Computed values

Cu on In's site in bixbyite In2O3 (Ia-3) (charge 0, spin 1, on the In site with 6 O at a mean 2.18 Å, about S6 symmetry, nucleus: In with 6 O at 2.14 to 2.23 Å, 6.36 Å from the atom with the most spin, mean of 6 alike) was studied in HSE06 (remark: the sign means little, as η is near 1), where its e²Qq/h of ¹¹⁵In equals 103 MHz and its asymmetry parameter of the electric-field-gradient (EFG) tensor equals 0.98. Within HSE06, substitutional magnesium on the zinc site complexed with an oxygen interstitial in ZnGaInO4 (P2/m) (Ga and Zn ordered in rows, charge +1, spin 1/2, about Cs symmetry, nucleus: In with 5 O at 2.07 to 2.20 Å, 2.59 Å from the atom with the most spin) is found to have an e²Qq/h of ¹¹⁵In of 198 MHz, an asymmetry parameter of the electric-field-gradient (EFG) tensor of 0.05, a net unpaired spin inside the atomic Voronoi polyhedron of -0.003 electrons, a s-orbital spin population in the atom's PAW sphere of -0.001 electrons and a PAW-sphere p spin population of the atom of -0.004 electrons.